| compound | space group | case | functional | remark | highest-frequency Γ mode without LO–TO splitting [cm⁻¹] |
|---|---|---|---|---|---|
| stibnite (antimony trisulfide) | - | ε_[001] = -1%, uniaxial | r2SCAN+D3(BJ) | without LO-TO splitting | 344 |
| strontium calcium telluride Sr₂CaTe₃ | #164 | - | r2SCAN meta-GGA | without LO-TO splitting | 199 |